triclinic Zr$_7$W(P$_2$O$_7$)$_8$ [#2] by PBE0 (remark: the magnetic order is undecided) => magnetization M 0.03 μ_B/atom
tetragonal La$_4$BiTe$_3$ [#139] by DFT (r2SCAN) => magnetization M 0.00 μ_B/atom
HgZnSe2 [I-42d] by DFT (r2SCAN) => magnetization M 0.00 μ_B/atom
Ca3La2Pb3 [P63/mcm] by DFT (r2SCAN) => magnetization M 0.00 μ_B/atom
α-MnMoO$_4$ by r²SCAN+U+rVV10 => magnetization M 0.00 μ_B/atom
orthorhombic Li$_3$BiSiO$_5$ [#33] by DFT (r2SCAN) => magnetization M 0.00 μ_B/atom
triclinic MgP$_4$O$_6$Cl$_{10}$ [#2] by r²SCAN+rVV10 => magnetization M 0.00 μ_B/atom
monoclinic NaAl(SO$_4$)$_2$ [#12] by r²SCAN+rVV10 => magnetization M 0.00 μ_B/atom
beta-Mg$_3$As$_2$ [#164] by hybrid DFT (HSE06) => magnetization M 0.00 μ_B/atom
triclinic RbSbSe$_2$ [#2] by r²SCAN+rVV10 => magnetization M 0.00 μ_B/atom
Fe2Co13 [C2/m] by DFT (r2SCAN) => magnetization M 2.04 μ_B/atom
trigonal SrNiTeO$_6$ [#149] by r²SCAN+rVV10 => magnetization M 0.00 μ_B/atom
monoclinic K$_3$Ca$_2$TaO$_6$ [#12] by DFT (r2SCAN) => magnetization M 0.00 μ_B/atom
CuTiTe2 [P21/m] by DFT (r2SCAN) => magnetization M 0.25 μ_B/atom
monoclinic NbPO$_4$ [#15] by DFT (r2SCAN) => magnetization M 0.00 μ_B/atom
orthorhombic La$_3$In$_2$ [#71] by DFT (r2SCAN) => magnetization M 0.00 μ_B/atom